First-principles data

Ge vacancy near the SiO₂/Si₀.₅Ge₀.₅(001) interface (Si₀.₅Ge₀.₅ strained to Si), 9.0 Å into the Si0.5Ge0.5 from interface 2, at a site bonded to 2 Ge + 2 Si by TASK (remark: one site in one model; one charge is only metastable; a nearby site is lower; a lower state of another sort isn't counted; the defect moves or rebonds away from this site; not converged with the cell's size; the same calculation in HSE06 missed its lab check) => transition level above valence band of Si0.5Ge0.5 (-2/-3) 1.17 eV